BaSiGe (I41md)
functional: RPBE
remark: doubtful: it includes the strain energy of another functional's geometry
energy of mixing ΔE_mix (reference states: BaGe2 and BaSi2, both in space group I41/amd): 13.85 meV atom⁻¹